Calculated properties

| crystal | symmetry | functional | remark | highest optical phonon frequency at Γ [cm⁻¹] |
|---|---|---|---|---|
| V2C | Fd-3m, #227 | SevenNet-0 (machine-learned potential) | without LO-TO splitting | 607 |